Computed values

* [Cd(OH)(H2O)5]+ in water, six-coordinate octahedral, total spin 0: B3LYP-D4/C-PCM with no outer waters bond length R(Cd–OH) 2.146 Å, length of the shortest Cd–OH₂ bond 2.364 Å, longest Cd–water bond distance 2.416 Å
* aqueous [Cd(OH)3(H2O)]⁻ ion, distorted tetrahedral, singlet: B3LYP-D4/C-PCM with no outer waters bond length R(Cd–OH) 2.161 Å, Cd–O distance to the aqua ligand 2.485 Å